Calculations on the gas-phase dissociative electron attachment e⁻ + PtOF → PtO⁻ + F with PBE0-D3(BJ)//ωB97X-D3(BJ) (remark: not checked against measurements; a ground state's spin is unsure) yield a thermodynamic energy threshold E_thr at 0 K of 1.82 eV.